Calculated properties

r2SCAN meta-GGA predicts that TlIF6 (R-3m) has an E_form of -1.71 eV/atom.

r2SCAN meta-GGA gives Y3Ni7Si4 (C2/m) an E_form of -0.68 eV/atom.

r2SCAN meta-GGA predicts that La2Pt4AlSi3 (P-4m2) has an E_form of -1.20 eV/atom.

r2SCAN meta-GGA gives MoMnFe4 (F-43m) an E_form of 0.08 eV/atom.

r2SCAN meta-GGA gives CrPt2 (I4/mmm) an E_form of -0.41 eV/atom.

r²SCAN+U gives Mn4FeO8 (C2/m) an E_form of -1.82 eV/atom.

r2SCAN meta-GGA gives Sr2PdGaN (P2_1/m) an E_form of -0.71 eV/atom.

r2SCAN meta-GGA predicts that Ti2SnC (R-3m) has an E_form of -0.75 eV/atom.

r²SCAN+rVV10 gives Rb2PaI5Br (I4mm) an E_form of -1.50 eV/atom.

r2SCAN meta-GGA gives K2CaNpF8 (I-4m2) an E_form of -3.78 eV/atom.

r²SCAN+rVV10 gives CaThBr6 (C2/m) an E_form of -2.04 eV/atom.

r²SCAN+rVV10 predicts that Rb3KTh2Te6 (C2/m) has an E_form of -1.44 eV/atom.